First-principles data

Crystal  System  Functional  Remark  Result
amorphous oxide of In and Zn in the atomic ratio 1:2  In atom (bonded to 5 O; 3.35 Å from the defect) at an O vacancy holding one H (charge -1; as H on metal; the missing O was bonded to 5 Zn; nearest metals Zn at 1.8 Å, Zn at 1.9 Å, Zn at 2.1 Å, Zn at 2.2 Å and Zn at 2.3 Å)  HSE06 on r²SCAN geometries  such values missed their lab check, which had only other elements; a learned potential made the glass; it may ionize in a larger cell; metals trap two of the electrons, and in HSE06 such forms are almost never as stable as charge +1  quadrupole coupling constant C_Q of ¹¹⁵In -169 MHz
amorphous InGaZnO_x (In/Ga/Zn molar ratio 3/1/1)  In atom (bonded to 4 O at 1.99 to 2.10 Å), defect-free, melt-quenched sample 6  r2SCAN  such values missed their lab check, which had only other elements; a learned potential made the glass  quadrupole coupling constant C_Q of ¹¹⁵In -276 MHz; quadrupole asymmetry parameter η 0.60
amorphous In-Zn oxide (In:Zn = 1:5)  In atom (bonded to 5 O; to 6 O without the defect; 2.47 Å from the defect) at an O vacancy (charge 0; the missing O was bonded to 2 In and 2 Zn; nearest metals In at 1.5 Å, Zn at 2.0 Å, In at 2.5 Å, Zn at 2.5 Å and Zn at 3.3 Å)  r2SCAN  such values missed their lab check, which had only other elements; a learned potential made the glass; includes a lasting rearrangement of the glass  quadrupole coupling constant C_Q of ¹¹⁵In -206 MHz; quadrupole asymmetry parameter η 0.61
amorphous InGaZnO_x (In/Ga/Zn molar ratio 1/3/2)  In atom (bonded to 6 O; 3.98 Å from the defect) at interstitial H (charge -1; as H on metal; nearest metals Zn at 1.7 Å, Zn at 1.7 Å, Ga at 2.6 Å, Ga at 3.0 Å and Zn at 3.6 Å)  r2SCAN  such values missed their lab check, which had only other elements; a learned potential made the glass; usually not the lowest form at this charge  quadrupole coupling constant C_Q of ¹¹⁵In 269 MHz; quadrupole asymmetry parameter η 0.23
amorphous InGaZnO_x (In/Ga/Zn molar ratio 3/2/1)  In atom (bonded to 6 O at 2.10 to 2.41 Å), defect-free, melt-quenched sample 3  r2SCAN  such values missed their lab check, which had only other elements; a learned potential made the glass  quadrupole coupling constant C_Q of ¹¹⁵In -134 MHz; quadrupole asymmetry parameter η 0.75
amorphous oxide of In and Ga in the atomic ratio 2:1  In atom (bonded to 7 O; 3.92 Å from the defect) at interstitial H (charge -1; as H on metal; nearest metals In at 1.8 Å, In at 1.9 Å, In at 2.9 Å, In at 3.0 Å and Ga at 3.7 Å)  HSE06 on r²SCAN geometries  such values missed their lab check, which had only other elements; a learned potential made the glass; usually not the lowest form at this charge  quadrupole coupling constant C_Q of ¹¹⁵In -281 MHz
amorphous oxide of In and Zn in the atomic ratio 1:1  In atom (bonded to 5 O at 2.09 to 2.27 Å), defect-free, melt-quenched sample 5  HSE06 on r²SCAN geometries  such values missed their lab check, which had only other elements; a learned potential made the glass  quadrupole coupling constant C_Q of ¹¹⁵In -283 MHz
amorphous In-Ga oxide (In:Ga = 3:1)  In atom (bonded to 5 O; 3.56 Å from the defect) at an O vacancy holding two H (charge +2; as one H on metal and a hydroxyl; the missing O was bonded to 3 In and 1 Ga; nearest metals In at 2.1 Å, Ga at 2.2 Å, In at 2.2 Å, In at 2.5 Å and In at 3.4 Å)  r2SCAN  such values missed their lab check, which had only other elements; a learned potential made the glass  quadrupole coupling constant C_Q of ¹¹⁵In -274 MHz; quadrupole asymmetry parameter η 0.36
amorphous oxide of In and Zn in the atomic ratio 2:1  In atom (neighbours O at 2.01, 2.07, 2.12, 2.17 and 2.40 Å; nearest metal In at 2.93 Å; 2.29 Å from the defect) at an O vacancy (charge +2; the missing O was bonded to 3 In; nearest metals In at 2.3 Å, In at 2.3 Å, In at 2.4 Å, Zn at 3.1 Å and In at 3.6 Å)  HSE06 on r²SCAN geometries  such values missed their lab check, which had only other elements; a learned potential made the glass  quadrupole coupling constant C_Q of ¹¹⁵In -365 MHz; quadrupole asymmetry parameter η 0.10
amorphous In-Ga-Zn oxide (In:Ga:Zn = 4:2:3)  In atom (bonded to 5 O; to 6 O without the defect; 2.40 Å from the defect) at an O vacancy (charge 0; the missing O was bonded to 1 In, 1 Ga and 2 Zn; nearest metals Ga at 1.5 Å, Zn at 1.7 Å, Zn at 2.1 Å, In at 2.4 Å and Zn at 3.4 Å)  r2SCAN  such values missed their lab check, which had only other elements; a learned potential made the glass  quadrupole coupling constant C_Q of ¹¹⁵In 268 MHz; quadrupole asymmetry parameter η 0.55
amorphous InGaZnO_x (In/Ga/Zn molar ratio 4/1/1)  In atom (bonded to 6 O at 2.07 to 2.48 Å), defect-free, melt-quenched sample 5  r2SCAN  such values missed their lab check, which had only other elements; a learned potential made the glass  quadrupole coupling constant C_Q of ¹¹⁵In -161 MHz; quadrupole asymmetry parameter η 0.78
amorphous oxide of In and Ga in the atomic ratio 1:1  In atom (bonded to 6 O; 3.22 Å from the defect) at interstitial H (charge +1; as a hydroxyl; nearest metals Ga at 2.4 Å, Ga at 2.5 Å, Ga at 2.5 Å, Ga at 2.6 Å and In at 3.2 Å)  HSE06 on r²SCAN geometries  such values missed their lab check, which had only other elements; a learned potential made the glass  quadrupole coupling constant C_Q of ¹¹⁵In -54 MHz